Crystal; Symmetry; System; Method; Remark; Result
the reaction CHCCHCHC* → CHCHC* + CHC* on Ir(100); -; -; harmonic transition-state theory on rev-vdW-DF2; this method missed its lab check on barriers; "log10(kf/s⁻¹) at 200 °C -3.9; log10(kf/s⁻¹) at 300 °C -0.8; log10(kf/s⁻¹) at 400 °C 1.4; log10 of the reverse rate constant in s⁻¹ at 300 °C, per site at unit coverages 1.3"
amorphous In-Zn oxide (In:Zn = 2:1); -; "O atom (neighbours Zn at 1.92 Å (which has 4 O), In at 2.03 Å (3 O), In at 2.18 Å (5 O); 3.89 Å from the defect) at an O vacancy holding one H (charge 0; as H on metal; the missing O was bonded to 3 In; nearest metals In at 1.8 Å, In at 2.3 Å, In at 2.3 Å, Zn at 3.1 Å and In at 3.5 Å)"; LAK on r²SCAN geometries; "not checked against measurements; a learned potential made the glass; it may ionize in a larger cell; this form is never the stable one in HSE06"; "¹⁷O isotropic hyperfine coupling constant -28.8 MHz; smallest-magnitude principal value of the ¹⁷O hyperfine tensor -18.9 MHz; intermediate-magnitude principal component of the oxygen-17 hyperfine interaction -19.3 MHz; largest-magnitude principal value of the ¹⁷O hyperfine tensor -48.2 MHz"
Hf0.5Zr0.5O2:Mg (Pca2₁, 6.25% cation-site substitution, 3.12% of O sites vacant for charge balance); -; (001) film at 0% biaxial strain, one quasi-random Hf15Zr15Mg2O62 cell, uniform polarization reversal through the tetragonal structure; r²SCAN; "the same calculation in r2SCAN+rVV10 missed its lab check; the tetragonal structure is distorted; real films switch at far lower fields"; "intrinsic coercive field for forward switching, from the steepest slope of the energy path 10.7 MV/cm; intrinsic Ec from the steepest slope of the path (backward) 8.5 MV/cm"
α-cristobalite SiO2(101) with 4.9 single silanols per nm²; -; "surface O atom (bonded to Si, and to Hf of the adsorbate; 0.4 Å below the adsorbate-free surface's top heavy atom) beside the adsorbed product of the step O-Hf(NEtMe)3* + O → O-HfO(NEtMe)2* + NEtMe (earlier: Hf(NEtMe)4 binds at O-H and loses NEtMe as HNEtMe), coverage 0.61 per nm²"; r²SCAN+rVV10; the product may have lower forms; "O-Si bond distance 1.60 Å; O(surface)-Hf(adsorbate) bond distance 2.00 Å"
Si(100)-(2×1), with one H on each dimer atom; -; "etch step (*Si)2(*SiH)SiF + HF(g) → (*Si)(*SiH)SiF2 + *SiH (HF breaking the Si-Si back bond; doped with P; P in place of a subsurface Si, two bonds from the site), 1.18 nm² cell"; rev-vdW-DF2//r²SCAN+rVV10; "not checked against measurements; a state is metallic, and so sensitive to the k-mesh"; "reactant adsorption energy (negative if bound) -0.36 eV; energy of reaction from isolated reactants to product at the most favorable site sampled -0.74 eV"
w-AlN; -; Zn on the Al site complexed with a vacant N site, charge -1, spin 1/2, about Cs symmetry, nucleus: N with 4 Al at 1.87 to 1.91 Å, 4.84 Å from the atom with the most spin, mean of 2 alike; HSE; -; "nitrogen-14 hyperfine interaction tensor eigenvalue closest to zero 15.9 MHz; intermediate-magnitude principal value of the ¹⁴N hyperfine tensor 16.0 MHz; largest-magnitude principal value of the ¹⁴N hyperfine tensor 20.8 MHz; core-polarization contribution to the ¹⁴N isotropic hyperfine coupling constant -1.20 MHz"
a-InGaO (In:Ga = 1:1); -; "O atom (bonded to 1 In and 2 Ga; 2.30 Å from the defect) at an O vacancy holding one H (charge -1; as H on metal; the missing O was bonded to 2 In and 2 Ga; nearest metals Ga at 1.9 Å, In at 2.1 Å, In at 2.2 Å, Ga at 2.3 Å and Ga at 3.6 Å)"; r²SCAN; "not checked against measurements; a learned potential made the glass; metals trap two of the electrons, and in HSE06 such forms are almost never as stable as charge +1; without the cell's charged background, about 0.2 eV higher per unit of positive charge; with the core hole its sign may differ"; "initial-state oxygen 1s core-electron binding energy minus its mean value in the film without defects 0.14 eV; initial-state ΔBE(O 1s) vs. the same atom without the defect 0.05 eV"
the reaction Nb(CH3)3Cl2* → Nb(CH2)(CH3)2Cl2* + H* on Si-terminated NbSi2(10-12) precovered with 3.3 N(CH3)2 per nm²; -; 1.53 nm² cell; optB88-vdW//rev-vdW-DF2; "the same calculation in rev-vdW-DF2 missed its lab check on clean surfaces' barriers; the layer rearranges into a higher form than its reference, and a lower one may exist; the search may have missed a lower arrangement of the layer"; "activation energy from the adsorbed reactant 0.49 eV; ETS − E(gas-phase reactant) -0.28 eV; transition-state destabilization relative to the clean surface, both energies referenced to the gas (positive = less stable) 0.79 eV"
the reaction CH3CH2OH* → CH3CHOH* + H* on Rh(111) precovered with 1.9 acac per nm²; -; 1.57 nm² cell, acac: acetylacetonate; RPBE//rev-vdW-DF2; not checked against measurements; energy change of the surface reaction, each species adsorbed on its own 0.50 eV
silicon substituting for aluminum near the interface of amorphous Al2O3 on amorphous SiO2; -; 4.9 Å into the amorphous Al2O3 from interface 2, at a site bonded to 5 O; TASK; "one site in one model; a metastable level in HSE06; includes a wider rearrangement of the stack; not converged with the cell's size; the same calculation in HSE06 missed its lab check"; (0/-1) charge transition level above the a-Al2O3 VBM 4.19 eV
α-Al2O3; R-3c; vanadium (V, which isn't a vacancy) on Al's site, charge +1, spin 1/2, about C1 symmetry, nucleus: Al with 6 O at 1.83 to 2.00 Å, 2.83 Å from the atom with the most spin; PBEsol on HSE06 geometries; -; Voronoi spin population of the atom 0.004 electrons
a Si vacancy with added 3 H near the interface of SiO2 on 4H-SiC(11-20); -; 2.3 Å into the 4H-SiC from interface 1; HSE; one site in one model; total spin magnetic moment (q = -1) 0.00 μB
bixbyite In2O3; Ia-3; N on O's site next to a vacancy of In, on the In site with 6 O neighbours at a mean 2.19 Å, net spin 0 μB at charge +2 and 1 μB at charge +1; r²SCAN + one-dimensional multiphonon theory with HSE06 coupling; "it has rearranged away from the named sites; one charge is never the lowest (negative U); from an extrapolated curve; other routes probably dominate; such values missed their lab check badly, and real capture can be far faster"; direct MPE electron capture cross section at 300 K (initial charge +2) 1.3e-18 cm²
cubic Y2O3; -; Fe on the Y site, charge +1, spin 2, on the Y site with 6 O at a mean 2.28 Å, about Ci symmetry, nucleus: Y with 6 O at 2.23 to 2.43 Å, 3.47 Å from the atom with the most spin, mean of 2 alike; DD-PBE0 on HSE06 geometries; "hardly checked against measurements for such a metal; the isotropic part lacks core polarization"; "⁸⁹Y Fermi contact coupling a_iso -0.86 MHz; A_dip(⁸⁹Y) (A∥ = A_iso + 2A_dip) -0.15 MHz"
4H-SiC; P63mc, No. 186; Cl on the C site complexed with Sc on the Si site, 4H polytype, charge +1, spin 1/2, on the quasi-cubic site of C and the quasi-cubic site of Si, about Cs symmetry, nucleus: Si with 4 C at 1.87 to 1.90 Å, 3.15 Å from the atom with the most spin, mean of 2 alike; HSE; the isotropic part lacks core polarization; "weakest principal silicon-29 hyperfine coupling -26.0 MHz; median-magnitude eigenvalue of A(²⁹Si) -26.4 MHz; largest-magnitude principal value of the ²⁹Si hyperfine tensor -30.5 MHz"
ligand-exchange pathway from PtH(CH3)(CO)2 + SiH4 to PtH2(CO)2 + SiH3CH3 in the gas phase; -; -; r²SCAN-D4//ωB97X-D3(BJ); not checked against measurements; H(products) − H(reactants) at 298 K -48.2 kJ/mol
orthorhombic HfO2; Pca21, No. 29; C on the O site complexed with Zr on the Hf site, charge +1, spin 1/2, on the O site with 4 Hf at a mean 2.18 Å, about C1 symmetry, nucleus: Hf with 7 O at 2.03 to 2.25 Å, 4.51 Å from the atom with the most spin; r²SCAN on HSE06 geometries; "the electron may be partly the host's own; the isotropic part lacks core polarization"; "isotropic component of the ¹⁷⁷Hf hyperfine tensor 12.8 MHz; axial part (A∥ − A_iso)/2 of the ¹⁷⁷Hf hyperfine tensor 1.02 MHz"
hydroxylated h-La2O3(0001) with 10.0 OH nm⁻²; -; "F atom (bonded to C; one of 6 alike) of intact adsorbed hexafluoroacetylacetone (enol), coverage 0.83 per nm²"; r²SCAN on r²SCAN+rVV10 geometries; "one of several forms of this termination; the surface is metastable, as it has a lower form; a bond of the surface opens; a little less sure, as it converged slowly"; "Q_Bader of F (final state, incl. core-hole charge) 0.07 e; adsorbate's uptake of Bader electrons in response to core ionisation (overstates the charge transfer) 0.11"
CpH adsorbed on Al-terminated D023-ZrAl3(110); -; -; r²SCAN+rVV10//rev-vdW-DF2; the same calculation in rev-vdW-DF2 missed its lab check; "adsorption energy E_ads (negative = bound) -1.22 eV; formation energy w.r.t. CH4(g) + H2(g) 5.54 eV"
a-InGaO (In:Ga = 1:2); -; O atom (bonded to 2 In and 1 Ga at 1.93 to 2.16 Å), defect-free, quenched sample 6; LAK on r²SCAN geometries; "such values missed their lab check; a learned potential made the glass"; C_Q (e²qQ/h) of ¹⁷O 3.29 MHz
fluorinated monoclinic ZrO2(-111) surface at a F coverage of 18.0 nm⁻²; -; "reaction Zr(PEt3)2* + 4 F* → Zr vacancy + ZrF4(PEt3)2(g) at a top Zr atom (originally bonded to 6 F; already out on the surface, 6.4 Å from its lattice site), in a rebuilt form of the surface, 1.33 nm² cell"; HSE06-D3(BJ)//r²SCAN+rVV10; "not checked against measurements; crowded by its periodic images; the surface has many rebuilt forms, and lower ones may exist; the surface is metastable, as it has a lower form"; desorption energy (E_des) of the etch product 4.38 eV
hydroxylated monoclinic ZrO2(-111), with 4.5 bridging OH per nm²; -; "O atom (bonded to C; one of 5 alike) of intact adsorbed W(CO)6, coverage 0.75 per nm²"; r²SCAN+rVV10; -; "O-C bond distance 1.15 Å; height relative to the topmost heavy atom of the surface before adsorption 1.8 Å"
gas-phase reaction MoCp2 + C6H5OH → MoH(OC6H5)Cp2; -; "second reactant: a molecular model of a phenolic hydroxyl; surface modeled: an oxidised carbon mask, or a resist"; transition-state theory with Eckart tunneling on ωB97M-V//ωB97X-D3(BJ); "not checked against measurements; needs a change of spin, so may be far slower; another path, which needs no crossing of spins, may set the rate"; "log10(k∞/cm³ molecule⁻¹ s⁻¹) at 100 °C on the singlet surface -22.1; log10(k∞/cm³ molecule⁻¹ s⁻¹) at 200 °C on the singlet surface -20.9; log10(k∞/cm³ molecule⁻¹ s⁻¹) at 300 °C on the singlet surface -20.1; log10(k∞/cm³ molecule⁻¹ s⁻¹) at 400 °C on the singlet surface -19.5"
hydroxyl-terminated β-Ga2O3(010), 5.8 terminal OH and 5.8 bridging OH per nm²; -; reaction OH* + N2H4 → NHNH2* + H2O (surface group's replacement), 1.37 nm² cell; r²SCAN+rVV10; "not checked against measurements; the barrier may be largely the molecule's release from another site"; "forward reaction barrier from the adsorbed state 1.15 eV; relative energy of the transition state (zero = separated reactants) -0.41 eV; activation energy of the reverse reaction starting from the adsorbed products 0.01 eV"
trimethylindium (TMIn) adsorbed on a bare Ru(10-10) slab; -; coverage 1.09 per nm², reacted: split into InCH3 (on Ru) and 2 × CH3 (on Ru), 2 In-C bonds opened; rev-vdW-DF2; -; shortest adsorbate–surface In–Ru distance 2.79 Å
rutile GeO2; -; Mo on the Ge site, net spin 1 μB at charge +1 and 2 μB at charge 0; HSE06 + one-dimensional multiphonon theory; "other routes probably dominate; such values missed their lab check badly, and real capture can be far faster"; "direct MPE electron capture cross section at 300 K (initial charge +1) 5.8e-23 cm²; direct MPE electron capture cross section at 150 K (initial charge +1) 1.1e-22 cm²; direct MPE electron capture cross section at 450 K (initial charge +1) 4.4e-23 cm²; Cn (300 K, direct multiphonon capture, defect charge q = +1 before capture) 1.3e-15 cm³/s; thermal activation energy of σn near 300 K, electron capture at q = +1 -0.02 eV"
amorphous In-Ga-Zn oxide (In:Ga:Zn = 2:1:1); -; "In atom (bonded to 7 O; 3.93 Å from the defect) at an O vacancy (charge 0; the missing O was bonded to 3 In and 1 Zn; nearest metals In at 1.8 Å, Zn at 2.1 Å, In at 2.3 Å, In at 2.3 Å and Ga at 3.3 Å)"; r²SCAN; "such values missed their lab check, which had only other elements; a learned potential made the glass; the sign means little, as η is near 1"; "nuclear quadrupole interaction constant C_Q(¹¹⁵In) 243 MHz; EFG asymmetry parameter η 0.93"
H-terminated diamond(100)-(2×1) with one H per dimer atom; -; etch step Cl2(g) → 2 Cl (near the surface, with no covalent bond to it), with none of the surface's bonds parted (the first reaction of Cl2 near the C-C dimer bond of (*C)2(*CH)CH), 1.01 nm² cell; r²SCAN+rVV10; -; zero-point correction to the adsorption energy before reaction 0.01 eV
the reaction Al(CH3)2Cl* → Al(CH3)Cl* + CH3* on Al-terminated θ-CuAl2(001) precovered with 2.2 hfac per nm²; -; 1.83 nm² cell, hfac: hexafluoroacetylacetonate; harmonic transition-state theory on rev-vdW-DF2; "this method missed its lab check on clean surfaces' barriers; the layer has a lower arrangement that the search missed; counts from the reactant's rearranged layer; the top may be too high, as its layer is in a higher form than the reactant's; the search may have missed a lower arrangement of the layer; may be too fast, as any rise to the separated fragments isn't counted"; log10 of the reactive sticking probability at 300 °C, assuming no blocking by the layer -4.2
solid Os(C8H10O)(acac)2 (C8H10O has SMILES C1=CC2CC=CC(C1)O2); -; molecular crystal, space group P-1, 2 formula units per primitive cell, hypothetical packing copied from the Ru analogue; rev-vdW-DF2; -; "density 2.047 g cm⁻³; lowest zone-center optical phonon frequency 21 cm-1"
layered hexagonal (held flat) Zn0.67Mg0.33O with Na on 8.33% of the cation sites and compensating vacancies on 4.17% of the O sites; -; stress-free, one quasi-random Zn28Mg16Na4O46 cell; r²SCAN; not checked against measurements; "a 3.485 Å; c-axis lattice parameter 4.352 Å"
Ca,Ta-codoped polar orthorhombic HfO2 (Pca2₁) with 3.12% Ca and 6.25% Ta on the cation sites; -; stress-free, one quasi-random Hf29Ta2CaO64 cell, uniform polarization reversal through the tetragonal structure; r²SCAN; not checked against measurements; "polarisation switching barrier 73.6 meV per formula unit; E_reversed − E_initial (dopants fixed in place) -4.1 meV per formula unit; ferroelectric polarization Ps along c, half of the total reversal 2P_s 52.0 μC cm⁻²"